Calculated properties

When LaGe (space group Cmcm, no. 63) is calculated with PBE, the ΔEf is -0.52 eV/atom. We ran PBE on LaBi2FeO6 (space group R3) (remark: doubtful: it includes the strain energy of another functional's geometry) and found that its ΔEf is -1.67 eV/atom. We ran rev-vdW-DF2 on ZnSnS₂ (space group P6̄m2, no. 187) and found that its ΔEf is -0.52 eV/atom. We ran MACE-MPA-0 (machine-learned potential) on MnMg₂S₃ (space group I4̄m2, no. 119) and found that its ΔEf is -1.14 eV/atom. We ran SevenNet-0 (machine-learned potential) on Sr₂CaHf₂O₇ (space group I4mm, no. 107) and found that its ΔEf is -3.28 eV/atom. When MgZr₂N₃Cl (space group P4/mmm, no. 123) is calculated with AM05, the ΔEf is -1.65 eV/atom. When TiTa (space group P-3m1) is calculated with SCAN (remark: doubtful: it includes the strain energy of another functional's geometry), the ΔEf is 0.16 eV/atom. We ran PBEsol on Cd₂SeTe (space group R3̄m, no. 166) and found that its ΔEf is -0.35 eV/atom. When BaMn₃SnO₉ (space group P6̄c2, no. 188) is calculated with PBE+U, the ΔEf is -1.90 eV/atom. We ran PBEsol on MnHgTe₂ (space group P4̄m2, no. 115) (remark: not the ground state) and found that its ΔEf is -0.01 eV/atom. When Sr₂HfNbO₆ (space group P4/m, no. 83) is calculated with PBEsol, the ΔEf is -3.21 eV/atom. We ran SevenNet-l3i5 (machine-learned potential) on Ge2In2STe4 (space group Cm) and found that its ΔEf is -0.17 eV/atom. When Li₂Mg₄CoAu (space group R3̄m, no. 166) is calculated with PBE (remark: doubtful: it includes the strain energy of another functional's geometry), the ΔEf is -0.19 eV/atom. When TiAlO₃ (space group R3c, no. 161) is calculated with r²SCAN (remark: doubtful: it includes the strain energy of another functional's geometry), the ΔEf is -3.16 eV/atom. When Li₂PtGa (space group F4̄3m, no. 216) is calculated with r²SCAN, the ΔEf is -0.69 eV/atom. We ran MACE-MPA-0 (machine-learned potential) on TaInB₄ (space group Pmmm, no. 47) and found that its ΔEf is 0.13 eV/atom. We ran rev-vdW-DF2 on ZrSiCSn (space group P3m1, no. 156) and found that its ΔEf is 0.24 eV/atom. When BaSnTi₂O₆ (space group Amm2, no. 38) is calculated with r²SCAN, the ΔEf is -2.96 eV/atom. When Ta₂S₅ (space group Pmmn, no. 59) is calculated with RPBE (remark: doubtful: it includes the strain energy of another functional's geometry), the ΔEf is -0.70 eV/atom. We ran SCAN on RbLi2Sb (space group Fm-3m) and found that its ΔEf is -0.50 eV/atom. When ZnSiN₂ (space group R3m, no. 160) is calculated with PBE+D3(BJ) (remark: doubtful: it includes the strain energy of another functional's geometry), the ΔEf is -0.56 eV/atom. When Ti3VO8 (space group C2/m) is calculated with WC (remark: doubtful: it includes the strain energy of another functional's geometry), the ΔEf is -2.89 eV/atom. We ran PBEsol on HfTiSe₄ (space group P2₁/m, no. 11) and found that its ΔEf is -1.13 eV/atom. We ran PET-OMAD-S (machine-learned potential) on B₅AlN₆ (space group R3, no. 146) and found that its ΔEf is -1.22 eV/atom.